Computed values

A two-dimensional (2D) nanosheet of BSe (boron monoselenide) in R-3m (layer count 2) was studied in r2SCAN+D3(BJ), where its ionization potential (IP) equals 5.44 eV.